Simulation summary

Crystal & System & Theory & Remark & Vacuum-to-vacuum electrostatic potential step (top minus bottom, s = 0.4 Å) [V] & Vacuum-to-vacuum electrostatic potential step (top minus bottom, s = 0.76 Å) [V] & Vacuum-to-vacuum electrostatic potential step (top minus bottom, s = 1.15 Å) [V] & Vacuum-to-vacuum electrostatic potential step (top minus bottom, s = 1.59 Å) [V] & Vacuum-to-vacuum electrostatic potential step (top minus bottom, s = 1.98 Å) [V] & Vacuum-to-vacuum electrostatic potential step (top minus bottom, s = 2.5 Å) [V] \\
\hline
an α-In2Se3-type monolayer of In2Se3 & at -2% biaxial strain, uniform polarization reversal at fixed lattice, starting with the fourfold metal below and sixfold above, s is the path length over all atoms & r2SCAN+rVV10 & not checked against measurements & -1.36 & -1.29 & -1.12 & -0.84 & -0.51 & 0.03 \\